Computed values

* LaIn7Ga16N24 [Pm]: HSE06 computed bandgap 2.30 eV
* Ca3Ga2As2S2 [R-3m]: r²SCANh formation enthalpy -1.55 eV atom⁻¹
* CsNb12C8Se8 [P-3m1]: r²SCAN volume 18.8 A^3/atom
* KSbO$_{3}$ [#148]: the study of doping limits (r²SCAN, against HSE06's band edges) p-type Fermi-level pinning energy above the valence-band maximum 1.32 eV, n-type Fermi-level limit below E$_{C}$ -0.19 eV
* magnesium gallium tin arsenide Mg$_{8}$Ga$_{11}$Sn$_{8}$As$_{27}$ [#119]: r²SCAN+rVV10 volume 25.3 A^3/atom
* SrFeIr3In2Ge4 [Cm]: r²SCAN highest magnetic moment on any atom 2.11 μ_B, magnetization 0.00 T, energy gain of the FM state over the most stable alternative spin configuration -66 meV per magnetic atom
* nickel oxide Ni$_{2}$O$_{3}$ [#167]: r²SCAN volume 8.9 A^3/atom
* gallium vanadium iodide GaVI$_{3}$ [#63]: r²SCAN+rVV10 (remark: the magnetic order is undecided) net magnetization 0.60 Bohr magnetons per atom
* Bi$_{2}$Zn$_{3}$B$_{7}$N$_{7}$ [#143]: HSE06 computed band gap including spin-orbit coupling 2.35 eV
* titanium aluminum silicide Ti$_{3}$AlSi$_{5}$ [#63], (010) surface: r²SCAN work function Φ 4.15 eV
* SbAsTe$_{2}$S [#14]: HSE06+D3 computed minimum direct band gap 0.92 eV, computed band gap including spin-orbit coupling 0.60 eV, mass density 5.84 g/cm3, ΔE vs. competing phases 74 meV atom⁻¹
* KCu4S3 [P4/mmm]: r²SCAN mass density 4.68 g/cm3, ΔE vs. competing phases 3 meV atom⁻¹, E$_{coh}$ per atom 3.68 eV atom⁻¹, total DOS at the Fermi energy 0.42 per eV per atom; vs experiment: density 4.565 g/cm³ (tetragonal, X-ray density)
* K-Ag compound K$_{2}$Ag [#194]: HSE06 computed bandgap 0.00 eV
* Zr$_{8}$C$_{4}$N$_{4}$H [#44], without spin polarization: r²SCAN volume 12.0 A^3/atom
* titanium tantalum sulfide TiTaS$_{4}$ [#15]: rev-vdW-DF2 net magnetization 0.00 Bohr magnetons per atom
* manganese gallium nitride Mn$_{2}$GaN [#194]: SCAN formation enthalpy -0.38 eV atom⁻¹